Computed values

AlPS3 (C2/m) | r²SCAN+D3(BJ) | mean separation ⟨d⟩ between sulfur and its 2 closest neighbors 2.253 Å
Al4Se3S3 (P1) | HSE06 hybrid DFT | mean separation ⟨d⟩ between sulfur and its 2 closest neighbors 2.300 Å
Hf4N4SO (Cmmm) | r2SCAN meta-GGA | mean separation ⟨d⟩ between sulfur and its 2 closest neighbors 2.295 Å
Lu2Ac2Te3S3 (Cm) | HSE06 hybrid DFT | mean separation ⟨d⟩ between sulfur and its 2 closest neighbors 2.696 Å | mean separation ⟨d⟩ between tellurium and its 2 closest neighbors 3.031 Å
Be4Mg2SeS5 (P1) | r2SCAN meta-GGA | mean separation ⟨d⟩ between sulfur and its 2 closest neighbors 2.130 Å
AlNaS2 (C2/c) | HSE06 hybrid DFT | mean separation ⟨d⟩ between sulfur and its 2 closest neighbors 2.260 Å